First-principles data

orthorhombic Cd₃Zn₂Se₄S [Imm2]
functional: r²SCAN+rVV10
magnetic moment: 0.00 Bohr magnetons per atom

tetragonal BaAg₆Ga₂ [P4/mmm]
functional: DFT-r2SCAN
magnetic moment: 0.00 Bohr magnetons per atom

orthorhombic PbSnS₂ [Pmc2₁]
functional: r²SCAN+rVV10
magnetic moment: 0.00 Bohr magnetons per atom

Ca8Y7Bi8AlSe32 [Cm]
functional: HSEsol
magnetic moment: 0.00 Bohr magnetons per atom

monoclinic V₁₅RuP₆₄ [C2]
functional: DFT-r2SCAN
magnetic moment: 0.04 Bohr magnetons per atom

cubic MnGa₄ [Im3̄m]
functional: r²SCAN+rVV10
magnetic moment: 0.00 Bohr magnetons per atom

hexagonal GaAlTe₂ [P6̄m2]
functional: DFT-r2SCAN
magnetic moment: 0.00 Bohr magnetons per atom

hexagonal TiW₁₇Se₃₆ [P6̄m2]
functional: r²SCAN+rVV10
remark: the magnetic order is undecided
magnetic moment: 0.02 Bohr magnetons per atom

Ba3Sr4O7 [Immm]
functional: r²SCAN+rVV10
magnetic moment: 0.00 Bohr magnetons per atom

orthorhombic TiCuAl [Imma]
functional: DFT-PBEsol
magnetic moment: 0.30 Bohr magnetons per atom

triclinic Ta₄Nb₅W₂ [P1̄]
functional: DFT-r2SCAN
magnetic moment: 0.00 Bohr magnetons per atom

ThRu2B2 [Fddd]
functional: DFT-r2SCAN
magnetic moment: 0.00 Bohr magnetons per atom